{"compound": "Al4HfNbC5", "space_group": "R3m", "method": "PBEsol", "density [g/cm³]": 5.810, "mean distance to the nearest neighbour [Å]": 2.052, "lattice constant a [Å]": 3.280, "lattice constant c [Å]": 40.43, "mean distance from the Nb site to its 6 nearest neighbours [Å]": 2.292}
{"compound": "Fe2O3", "space_group": "R-3c", "method": "LDA", "remark": "not the ground state", "density [g/cm³]": 6.458, "mean distance to the nearest neighbour [Å]": 1.844, "lattice constant a [Å]": 4.650, "lattice constant c [Å]": 13.16, "mean distance from the Fe site to its 6 nearest neighbours [Å]": 1.890, "expt.": "Fe2O3 (hexagonal, R-3c): density = 5.24 g/cm³"}
{"compound": "BAlAsSb", "space_group": "Pmm2", "method": "PBE", "density [g/cm³]": 4.585, "mean distance to the nearest neighbour [Å]": 2.311, "lattice constant a [Å]": 3.829, "lattice constant b [Å]": 3.884, "lattice constant c [Å]": 5.712, "mean distance from the As site to its 2 nearest neighbours [Å]": 2.232}
{"compound": "wurtzite lithium bromide", "space_group": "P63mc", "method": "PBE", "density [g/cm³]": 2.814, "mean distance to the nearest neighbour [Å]": 2.552, "lattice constant a [Å]": 4.191, "lattice constant c [Å]": 6.739, "mean distance from the Br site to its 4 nearest neighbours [Å]": 2.553, "expt.": "LiBr (NaCl structure, Fm-3m): density = 3.464 g/cm³"}
{"compound": "ordered Sn0.25Si0.75O2", "space_group": "C2/m", "method": "r2SCAN", "density [g/cm³]": 5.227, "mean distance to the nearest neighbour [Å]": 1.801, "lattice constant a [Å]": 8.560, "lattice constant b [Å]": 5.655, "lattice constant c [Å]": 4.346, "β of the conventional cell [°]": 91.70}
{"compound": "NbMo3", "space_group": "R-3m", "method": "PBEsol", "density [g/cm³]": 10.00, "mean distance to the nearest neighbour [Å]": 2.736, "lattice constant a [Å]": 8.935, "lattice constant c [Å]": 2.743, "mean distance from the Nb site to its 8 nearest neighbours [Å]": 2.738}
{"compound": "Cu (copper)", "method": "PBEsol", "density [g/cm³]": 9.396, "mean distance to the nearest neighbour [Å]": 2.514, "lattice constant a [Å]": 3.555, "mean distance from the Cu site to its 12 nearest neighbours [Å]": 2.514, "expt.": "density = 8.92 g/cm³ (annealed), a = 3.615 Å (polycrystal, electropolished, commercial-purity copper M1, X-ray diffraction)"}
{"compound": "rock-salt InN", "space_group": "Fm-3m", "system": "-0.75% biaxial strain in the (001) plane", "method": "PBEsol", "density [g/cm³]": 8.633, "mean distance to the nearest neighbour [Å]": 2.303, "shortest distance from N to its first shell of neighbours [Å]": 2.303, "longest distance from N to its first shell of neighbours [Å]": 2.336, "strain normal to the (001) plane [%]": 0.669, "expt.": "unstrained InN (hexagonal, P63mc): density = 6.88 g/cm³ (298 K)"}
{"compound": "Mo2TiS6", "space_group": "C2/m", "method": "rev-vdW-DF2", "density [g/cm³]": 4.411, "mean distance to the nearest neighbour [Å]": 2.399, "lattice constant a [Å]": 12.98, "lattice constant b [Å]": 3.236, "lattice constant c [Å]": 8.267, "β of the conventional cell [°]": 110.5}
{"compound": "CuNi2TeO6", "space_group": "R3", "method": "PBE", "density [g/cm³]": 6.224, "mean distance to the nearest neighbour [Å]": 2.002, "lattice constant a [Å]": 5.149, "lattice constant c [Å]": 14.10, "mean distance from the Cu site to its 6 nearest neighbours [Å]": 2.174}
{"compound": "Ge (germanium)", "method": "PBE", "density [g/cm³]": 5.048, "mean distance to the nearest neighbour [Å]": 2.494, "lattice constant a [Å]": 5.760, "mean distance from the Ge site to its 4 nearest neighbours [Å]": 2.494, "expt.": "density = 5.323 g/cm³ (at STP), a = 5.658 Å (diamond, table headed low temperature)"}
{"compound": "Mg2Mn3AlTe8", "space_group": "R-3m", "method": "PBEsol", "density [g/cm³]": 5.416, "mean distance to the nearest neighbour [Å]": 2.743, "lattice constant a [Å]": 8.158, "lattice constant c [Å]": 20.13, "mean distance from the Te site to its 4 nearest neighbours [Å]": 2.755}